DFT results

r²SCAN+rVV10 run on orthorhombic NaAuUTe3 (sodium gold uranium telluride) [Cmcm] finished: nearest neighbours (Au–Te) = 2.73 Å, nearest neighbours (U–Te) = 3.09 Å, nearest neighbours (Na–Te) = 3.28 Å
DFT (r2SCAN) run on orthorhombic Ba-La-Ag compound BaLaAg10 [Pmmm] finished: nearest neighbours (Ag–Ag) = 2.80 Å, nearest neighbours (La–Ag) = 3.24 Å, nearest neighbours (Ba–Ag) = 3.35 Å
r²SCAN+rVV10 run on tetragonal Rb3AgI2 (rubidium silver iodide) [I4/mmm] finished: nearest neighbours (Rb–Ag) = 3.59 Å, nearest neighbours (Rb–I) = 3.63 Å
DFT (r2SCAN) run on rhombohedral Li3In3RhO8 (lithium indium rhodium oxide) [R-3m] finished: nearest neighbours (Rh–O) = 2.01 Å, nearest neighbours (In–O) = 2.16 Å, nearest neighbours (Li–O) = 2.21 Å
DFT (r2SCAN) run on tetragonal Mo-Pt-Zn compound MoPt12Zn3 [P4/mmm] finished: nearest neighbours (Pt–Zn) = 2.71 Å, nearest neighbours (Mo–Pt) = 2.75 Å, nearest neighbours (Pt–Pt) = 2.75 Å
DFT (r2SCAN) run on monoclinic La-Ir-In compound La8IrIn2 [C2/m] finished: nearest neighbours (La–Ir) = 2.77 Å, nearest neighbours (La–La) = 3.14 Å, nearest neighbours (La–In) = 3.42 Å
DFT (r2SCAN) run on orthorhombic Nb-Mo compound Nb15Mo [Cmmm] finished: nearest neighbours (Nb–Mo) = 2.79 Å, nearest neighbours (Nb–Nb) = 2.82 Å
r²SCAN+rVV10 run on rhombohedral K4Sc3PaTe8 (potassium scandium protactinium telluride) [R-3m] finished: nearest neighbours (Sc–Te) = 2.98 Å, nearest neighbours (Pa–Te) = 3.09 Å, nearest neighbours (K–Te) = 3.38 Å
r²SCAN+U+rVV10 run on triclinic V3OF11 [P-1] finished: nearest neighbours (V–O) = 1.60 Å, nearest neighbours (V–F) = 1.73 Å
r²SCAN+rVV10 run on tetragonal K7O2I2Cl [I4/mmm] finished: nearest neighbours (K–O) = 2.54 Å, nearest neighbours (K–I) = 3.56 Å, nearest neighbours (K–Cl) = 3.57 Å
r²SCAN+U run on triclinic LaCrRuO6 (lanthanum chromium ruthenium oxide) [P-1] finished: nearest neighbours (Cr–O) = 1.85 Å, nearest neighbours (Ru–O) = 1.92 Å, nearest neighbours (La–O) = 2.42 Å
r²SCAN+rVV10 run on triclinic Ba2GdAlSe5 (barium gadolinium aluminum selenide) [P-1] finished: nearest neighbours (Al–Se) = 2.34 Å, nearest neighbours (Gd–Se) = 2.82 Å, nearest neighbours (Ba–Se) = 3.23 Å
DFT (r2SCAN) run on marcasite CoS2 finished: nearest neighbours (S–S) = 2.12 Å, nearest neighbours (Co–S) = 2.28 Å
DFT (r2SCAN) run on hexagonal Ba5Al5Ge (barium aluminum germanide) [P-6m2] finished: nearest neighbours (Al–Al) = 2.70 Å, nearest neighbours (Ba–Al) = 3.46 Å, nearest neighbours (Ba–Ge) = 3.46 Å, nearest neighbours (Ba–Ba) = 3.72 Å
r²SCAN+rVV10 run on triclinic C28H28CoN2O12 [P-1] finished: nearest neighbours (H–O) = 0.97 Å, nearest neighbours (H–C) = 1.08 Å, nearest neighbours (C–O) = 1.25 Å, nearest neighbours (N–C) = 1.34 Å, nearest neighbours (C–C) = 1.37 Å, nearest neighbours (Co–O) = 2.10 Å
DFT (r2SCAN) run on cubic AcInF6 (actinium indium fluoride) [Fm-3m] finished: nearest neighbours (In–F) = 2.08 Å, nearest neighbours (Ac–F) = 2.42 Å